Formula; Symmetry; Functional; Remark; Result; experimental value
Cd2Ge2As3P; C2; DFT (r2SCAN); -; "shear modulus 33 GPa; modulus of elasticity 84 GPa"; -
La2Fe2Se5; Cmc2_1; r²SCAN+DMFT at 600 K with no U on the anions; with a gap that is probably too wide; 633 nm optical reflectivity within DMFT 28 %; -
As2S3; Pnma; HSE06+D3; -; theoretical VBM–CBM gap 1.8 eV; As2S3 (phase not stated): band gap = 2.5 eV (single crystal, indirect, optical absorption)
chalcopyrite cadmium tin diphosphide; I-42d; r²SCANh; -; static relative permittivity 12; static permittivity = 11.8 (chalcopyrite)
TiNbC2; R-3m; linear response in r²SCAN; -; λe-ph 0.57; -
Ag2MgGeTe4; I-42m; DFT (r2SCAN); -; average volume per atom 32 A^3/atom; -
Sc2Cu3Al5; Cmc2_1; DFT (r2SCAN); -; total magnetic moment per atom 0.0 μB per atom; -
Mn6Ga2C; P4/mmm; DFT (r2SCAN); -; total magnetic moment per atom 0.6 μB per atom; -